We ran r2SCAN+rVV10 on C2 Sc2 Zr1 [No. 166] and found that its net magnetic moment μ is 0.00 Bohr magnetons per atom.
When Mg5Sb4O15 [P1] is calculated with r²SCAN, the net magnetic moment μ is 0.00 Bohr magnetons per atom.